DFT results

Mg4S2SeTe [Imma], Imma order with 62% unlike pairs | LAK | direction-averaged hole mass m_h (harmonic mean) 0.368 m_0
Te2P2O9 [Cc] | DFT (PBE) | direction-averaged hole mass m_h (harmonic mean) 2.435 m_0
Ba2YTaF12 [C222], +2% uniaxial strain along [010], other dimensions held | AM05 (remark: doubtful) | direction-averaged hole mass m_h (harmonic mean) 5.736 m_0
Y2F3Cl3 [P-6m2] | r2SCAN+rVV10 (remark: doubtful) | direction-averaged hole mass m_h (harmonic mean) 1.093 m_0
La5LuO9 (lanthanum lutetium oxide) [Cm] | DFT (r2SCAN) (remark: doubtful) | direction-averaged hole mass m_h (harmonic mean) 2.909 m_0
PbCdSe2 [R-3m] | DFT-LDA (remark: doubtful: the gap is so narrow that the bands may be inverted) | direction-averaged hole mass m_h (harmonic mean) 0.391 m_0
BaPbHf2O6 [Pm] | DFT (PBE) | direction-averaged hole mass m_h (harmonic mean) 0.684 m_0
Ba3Mn2O8 [R-3m] | r2SCAN+rVV10 (remark: doubtful) | direction-averaged hole mass m_h (harmonic mean) 4.080 m_0
Pb2HfTiO6 (lead hafnium titanium oxide) [P4/mmm] | DFT (PBEsol) | direction-averaged hole mass m_h (harmonic mean) 0.428 m_0
CsLaSn2O6 [I-42m] | DFT (PBE) (remark: doubtful) | direction-averaged hole mass m_h (harmonic mean) 2.511 m_0
In2Al3N5 (indium aluminum nitride) [R3m], +2% biaxial strain in the (0001) plane | DFT (PBEsol) | direction-averaged hole mass m_h (harmonic mean) 0.502 m_0 | energy relative to the unstrained structure 10.44 meV atom⁻¹ | ⟨σ_∥⟩ (tension positive) 6.666 GPa
oldhamite (calcium sulfide), +0.75% biaxial strain in the (001) plane | optB88-vdW | direction-averaged hole mass m_h (harmonic mean) 0.506 m_0 | energy relative to the unstrained structure 1.060 meV atom⁻¹ | ⟨σ_∥⟩ (tension positive) 1.098 GPa
MgLa2O4 (magnesium lanthanum oxide) [I4/mmm], +0.8% biaxial strain in the (001) plane | LDA (VWN) (remark: doubtful) | direction-averaged hole mass m_h (harmonic mean) 2.179 m_0
AlInN2 (aluminum indium nitride) [Cm], +1.5% biaxial strain in the (001) plane, other dimensions held | DFT (PBEsol) | direction-averaged hole mass m_h (harmonic mean) 0.354 m_0 | energy relative to the unstrained structure 6.517 meV atom⁻¹ | ⟨σ_∥⟩ (tension positive) 5.283 GPa
SiH [P-3m1] | DFT-LDA | direction-averaged hole mass m_h (harmonic mean) 0.276 m_0
Mg2HfZrO6 [I4/m] | DFT (PBEsol) (remark: doubtful) | direction-averaged hole mass m_h (harmonic mean) 0.791 m_0
InGa2P3 [P63mc] | DFT (PBE) | direction-averaged hole mass m_h (harmonic mean) 0.209 m_0 | Hill-averaged shear modulus G_H 41.58 GPa | E_Hill 103.8 GPa | second-order elastic constant C11 126.6 GPa | second-order elastic constant C12 43.20 GPa
AlB7N8 [Cm], at 1 GPa | PBE+D3(BJ) (remark: doubtful) | direction-averaged hole mass m_h (harmonic mean) 1.063 m_0
β-NaFeO2-type zinc germanium nitride, +3% uniaxial strain along [010], other dimensions held | DFT (PBE) | direction-averaged hole mass m_h (harmonic mean) 0.417 m_0 | energy relative to the unstrained structure 8.870 meV atom⁻¹ | σ_uniaxial (tensile > 0) 8.054 GPa
TiO2(B) [C2/m] | DFT (PBE) | direction-averaged hole mass m_h (harmonic mean) 3.684 m_0 [measured: TiO2 (anatase, I41/amd): hole mass = 0.8 m_e]
CaH2GeO4 [I-42d] | mBJ (remark: doubtful) | direction-averaged hole mass m_h (harmonic mean) 4.259 m_0
MgZnGe2O6 [R3], on the lattice of MgZnSn2O6 | DFT (PBEsol) | direction-averaged hole mass m_h (harmonic mean) 2.015 m_0 | Hill-averaged shear modulus G_H 30.98 GPa | E_Hill 66.63 GPa | second-order elastic constant C11 191.1 GPa | second-order elastic constant C12 67.92 GPa
ScCu2InO4 [C2/m], -3% biaxial strain in the (010) plane | DFT-LDA (remark: doubtful) | direction-averaged hole mass m_h (harmonic mean) 1.777 m_0
Zr2PtNiGe2 (zirconium platinum nickel germanide) [P-4m2], on the lattice of Ti2PtNiGe2 | DFT (r2SCAN) | direction-averaged hole mass m_h (harmonic mean) 0.473 m_0
K3BaSe2Br [P4/mmm] | DFT-LDA (remark: doubtful) | direction-averaged hole mass m_h (harmonic mean) 0.496 m_0
SrGeTeS6 [P-31c] | DFT (PBE) (remark: doubtful: the gap is so narrow that the bands may be inverted) | direction-averaged hole mass m_h (harmonic mean) 1.562 m_0
HfSiO4 (hafnium silicate) [P2], +1.5% shear strain between [001] and [010] | RPBE (remark: doubtful) | direction-averaged hole mass m_h (harmonic mean) 2.252 m_0
TiSiO4 (titanium orthosilicate) [P2] | LDA+U (remark: doubtful) | direction-averaged hole mass m_h (harmonic mean) 2.063 m_0
Mg2Br3I [P3m1] | DFT (r2SCAN) | direction-averaged hole mass m_h (harmonic mean) 0.599 m_0
Sc2AsPO8 [I-4m2], +2% uniaxial strain along [100] | optB88-vdW | direction-averaged hole mass m_h (harmonic mean) 2.946 m_0
Ta3VO10 (tantalum vanadium oxide) [Pm], at 20 GPa | optB88-vdW+U | direction-averaged hole mass m_h (harmonic mean) 2.143 m_0
Zn4HfSiO8 [I-4] | DFT (PBEsol) (remark: doubtful) | direction-averaged hole mass m_h (harmonic mean) 3.675 m_0